- a free-standing (001) film of 6 cation layers cut from polar orthorhombic (Pca21) ZrO2, polar axis c, 1×2 cell, with 2 × (OH⁻ added on the positive face and H⁺ added on the negative face), doped with 1 Sn for Zr per 53 Å² cell, dopants in the outermost cation layer at the polarization's negative face: r²SCAN+rVV10 (remark: not checked against measurements) mean Sn ECoN 5.9, mean Sn bond distance 2.079 angstrom, average Bader charge on the tin atoms 2.52 e, mean Δ(bond vector) far from dopants 0.00 angstrom